Computed values

Compound; Theory; Remark; Result; expt.
C2/m In2Si2O7(110) on Pnma MoO3(100); r2SCAN+rVV10 with HSE06 band edges; -; "barrier height for holes going from In₂Si₂O₇ to MoO₃ 1.04 eV; barrier height for electrons going from MoO₃ to In₂Si₂O₇ 2.62 eV"; -
Ni (111)/Al-terminated LiAlO₂ (101) (γ-LiAlO2 structure) interface; r2SCAN+rVV10; -; film–substrate separation 1.62 angstrom; -
Ar (110) (Fm3̄m) on a LuNbO₄ (010) (C2/c) substrate; r2SCAN+rVV10; -; "separation work 0.161 J/m²; minimum distance across the interface d_min 3.30 angstrom; interface dipole -0.206 eV"; -
NiSi₂ (110) contact to monolayer PtTe₂; r2SCAN+rVV10; -; "Wad (unrelaxed) 0.630 J/m²; vertical separation dz at the interface 2.58 angstrom; contact work function 4.76 eV; vacuum level with the sheet relative to that without it -0.184 eV"; -
ZnSnAs₂ (110) (I4̄2d) deposited on GaSb (110) (F4̄3m); r2SCAN+rVV10 with HSE06 band edges; -; "barrier height for holes going from ZnSnAs₂ to GaSb -0.473 eV; barrier height for electrons going from GaSb to ZnSnAs₂ -0.444 eV"; -
RbO (011) (Immm) covered by K (110) (Im3̄m); r2SCAN+rVV10 with HSE06 band edges; this method failed a lab check: a barrier's change between two metals on one substrate; "Schottky barrier height for electrons 1.95 eV; Schottky barrier height for holes 1.55 eV"; -
2D heterostructure CdBr₂/W₀.₇₅Mo₀.₂₅Se₂; HSE06 with r2SCAN's spin-orbit shift; -; "calculated bandgap of W0.75Mo0.25Se2 1.74 eV; calculated bandgap of CdBr₂ 4.38 eV"; -
Fm-3m Pd(100) on P4/nmm ThOS(001); r2SCAN+rVV10; -; "minimum distance across the interface d_min 2.47 angstrom; interface dipole 0.191 eV"; -
SrS (100) (Fm3̄m) on a GaP (110) (F4̄3m) substrate; r2SCAN+rVV10; -; "separation work 0.384 J/m²; minimum distance across the interface d_min 2.38 angstrom; interface dipole -1.12 eV"; -
PbSe (100) (Fm3̄m) on a Ca₄Al₆O₁₃ (100) (I4̄3m) substrate; r2SCAN+rVV10; -; "separation work 0.700 J/m²; minimum distance across the interface d_min 2.35 angstrom; interface dipole 1.03 eV"; -
Er₃Si₅ contact to GaAs (001); r2SCAN with HSE06 band edges; "this method failed a lab check: a barrier's change between two contacts on one III–V crystal; this method failed a lab check: a barrier's change between two nitrides or other such compounds on Si or Ge; 4f levels left out"; "Schottky barrier height for electrons 0.287 eV; Schottky barrier height for holes 0.939 eV"; -
I4/mcm CuAl2(110) on Fm-3m ZrN(100); r2SCAN+rVV10; -; "separation work 1.77 J/m²; minimum distance across the interface d_min 2.01 angstrom; work function of CuAl₂ minus that of ZrN 2.16 eV"; -
Fm-3m LaMg3(100) on Pnma Cd2GeAs4(001); r2SCAN+rVV10; this method failed a lab check: work of separation; separation work 1.60 J/m²; -
a-Sc₀.₆Hf₀.₄O₁.₇/4H-SiC; r2SCAN with hybrid band edges; a learned potential made the glass; barrier height for holes going from 4H-SiC to Sc₀.₆Hf₀.₄O₁.₇ 2.20 eV; -
W (110) (Im3̄m) on a Ti₂N (110) (P4₂/mnm) substrate; r2SCAN+rVV10; -; "separation work 4.19 J/m²; minimum distance across the interface d_min 2.45 angstrom; work function of W minus that of Ti₂N 1.56 eV"; -
Ir(111) on Ga2O3(100) (β-gallia structure); r2SCAN+rVV10 with HSE06 band edges; -; Schottky barrier height for electrons 0.917 eV; Ir on Ga2O3 (β): Schottky barrier for electrons = 1.29 eV (n-type, e-beam evaporated contact, ideality factor 1.45, I-V)